First-principles data

* BaCuN in P42/mmc, neutral Ba vacancy, 24-atom cell, from the pure elements: AM05 (remark: doubtful: it includes the strain energy of another functional's geometry) E_form 3.5 eV
* AuNi₄La₂Sb₃ in P4̄m2, neutral antimony interstitial, 30-atom simulation cell, with respect to the elemental phases: vdW-DF2 (remark: doubtful: it includes the strain energy of another functional's geometry) E_form 4.8 eV
* Ta4Mo3 in R-3m, neutral Mo-on-Ta antisite (site 2 of 2), 28-atom cell, Mo-rich: optB88-vdW (remark: doubtful: it includes the strain energy of another functional's geometry) E_form -0.1 eV
* Ga₂Zn₃Sr in P6/mmm, neutral missing zinc atom, 36-atom simulation cell, with respect to the elemental phases: r²SCAN E_form 0.6 eV
* vacancy-ordered double perovskite Cs₂TeBr₆, neutral missing bromine atom, 36-atom simulation cell, with respect to the elemental phases: r²SCAN E_form 1.7 eV
* Lu₄Ca₃O₉ in R3, neutral missing lutetium atom (site 4 of 4), 32-atom simulation cell, with respect to the elemental phases: r²SCAN E_form 13.4 eV
* KAg2FeV2O8 in P-3, neutral V-on-Ag antisite, 42-atom cell, from the pure elements: r2SCAN+rVV10 (remark: not the ground state; doubtful: it includes the strain energy of another functional's geometry) E_form -2.6 eV
* TiZrHf₂Te₈, neutral missing tellurium atom (next to 2 Hf and 1 Ti) in a sheet, 36-atom simulation cell, with respect to the elemental phases: PET-MAD-S 1.6 (machine-learned potential) E_form 1.9 eV
* Y₃Te₂S₂ in P1̄, neutral missing yttrium atom (next to 4 S and 2 Te), 35-atom simulation cell, with respect to the elemental phases: SOGGA (remark: doubtful: it includes the strain energy of another functional's geometry) E_form 2.9 eV
* Al₃In₄Sb₇ in Imm2, neutral missing indium atom (site 1 of 2), 28-atom simulation cell, with respect to the elemental phases: PBEsol (remark: doubtful) E_form 2.4 eV
* SnNi₂BaSb in P4/nmm, neutral missing antimony atom, 30-atom simulation cell, with respect to the elemental phases: PBEsol E_form 2.5 eV
* AgF3 in Im-3, neutral F vacancy, 32-atom cell, F-rich: HSE06 (remark: doubtful: it includes the strain energy of another functional's geometry) E_form 0.7 eV